DFT results

La$_5$GaTe$_4$ (I4/m), wavelength: 633, thickness: 10
functional: DFT-PBEsol
b*: -1
C*$_{ab}$: 13
α$_{sol}$ (flat surface): 59 %
light transmittance τ$_v$ of a layer of thickness 10 nm under daylight illumination: 58 %
energy width of the hyperbolic regime: 0.00 eV
polarised reflectance contrast ΔR at 633 nm: 3 points

Mn$_6$Fe$_7$ (R$\bar{3}$m), wavelength: 633, thickness: 10
functional: DFT (r2SCAN)
b*: 4
C*$_{ab}$: 4
α$_{sol}$ (flat surface): 39 %
light transmittance τ$_v$ of a layer of thickness 10 nm under daylight illumination: 19 %
energy width of the hyperbolic regime: 0.00 eV
polarised reflectance contrast ΔR at 633 nm: 5 points

Ta$_2$Ru (I4/mmm), wavelength: 633, thickness: 10
functional: DFT-PBEsol
b*: -3
C*$_{ab}$: 4
α$_{sol}$ (flat surface): 37 %
light transmittance τ$_v$ of a layer of thickness 10 nm under daylight illumination: 14 %
energy width of the hyperbolic regime: 0.00 eV
polarised reflectance contrast ΔR at 633 nm: 8 points

Li2PtIn (F-43m), wavelength: 532, thickness: 10
functional: DFT-PBEsol
b*: 20
C*$_{ab}$: 20
α$_{sol}$ (flat surface): 23 %
light transmittance τ$_v$ of a layer of thickness 10 nm under daylight illumination: 52 %
energy width of the hyperbolic regime: 0.00 eV
polarised reflectance contrast ΔR at 532 nm: 0 points

Sc$_7$Ga$_2$Te$_2$ (Imm2), wavelength: 633, thickness: 10
functional: DFT-PBEsol
b*: 6
C*$_{ab}$: 7
α$_{sol}$ (flat surface): 51 %
light transmittance τ$_v$ of a layer of thickness 10 nm under daylight illumination: 34 %
energy width of the hyperbolic regime: 0.00 eV
polarised reflectance contrast ΔR at 633 nm: 3 points

SrPt$_6$As$_2$ (Pa$\bar{3}$), wavelength: 532, thickness: 10
functional: DFT-PBEsol
b*: 2
C*$_{ab}$: 2
α$_{sol}$ (flat surface): 42 %
light transmittance τ$_v$ of a layer of thickness 10 nm under daylight illumination: 24 %
energy width of the hyperbolic regime: 0.00 eV
polarised reflectance contrast ΔR at 532 nm: 0 points

V$_{10}$Ge$_3$Si$_3$ (Fmm2), wavelength: 800, thickness: 10
functional: DFT (r2SCAN)
b*: 3
C*$_{ab}$: 3
α$_{sol}$ (flat surface): 42 %
light transmittance τ$_v$ of a layer of thickness 10 nm under daylight illumination: 20 %
energy width of the hyperbolic regime: 0.00 eV
polarised reflectance contrast ΔR at 800 nm: 1 points

Ag$_3$Al$_4$ (R$\bar{3}$m), wavelength: 1064, thickness: 10
functional: DFT (r2SCAN)
b*: -1
C*$_{ab}$: 1
α$_{sol}$ (flat surface): 22 %
light transmittance τ$_v$ of a layer of thickness 10 nm under daylight illumination: 13 %
energy width of the hyperbolic regime: 0.00 eV
polarised reflectance contrast ΔR at 1064 nm: 30 points

Ta$_2$Cr$_2$C$_3$ (C2/m), wavelength: 555, thickness: 200
functional: DFT-PBEsol
b*: 2
C*$_{ab}$: 4
α$_{sol}$ (flat surface): 42 %
light transmittance τ$_v$ of a layer of thickness 200 nm under daylight illumination: 0.00 %
energy width of the hyperbolic regime: 0.00 eV
polarised reflectance contrast ΔR at 555 nm: 8 points

Zr4TaC4 (I4/m), wavelength: 633, thickness: 10
functional: DFT-PBEsol
b*: 3
C*$_{ab}$: 4
α$_{sol}$ (flat surface): 49 %
light transmittance τ$_v$ of a layer of thickness 10 nm under daylight illumination: 31 %
energy width of the hyperbolic regime: 0.00 eV
polarised reflectance contrast ΔR at 633 nm: 2 points

RbHf$_2$Se$_6$ (Immm), wavelength: 633, thickness: 10
functional: r2SCAN+rVV10
b*: 14
C*$_{ab}$: 14
α$_{sol}$ (flat surface): 59 %
light transmittance τ$_v$ of a layer of thickness 10 nm under daylight illumination: 69 %
energy width of the hyperbolic regime: 1.90 eV
polarised reflectance contrast ΔR at 633 nm: 41 points

Pr$_2$Tb$_3$Ga$_4$ (Pnma), wavelength: 633, thickness: 10
functional: r2SCAN+rVV10
b*: 11
C*$_{ab}$: 12
α$_{sol}$ (flat surface): 46 %
light transmittance τ$_v$ of a layer of thickness 10 nm under daylight illumination: 40 %
energy width of the hyperbolic regime: 0.00 eV
polarised reflectance contrast ΔR at 633 nm: 10 points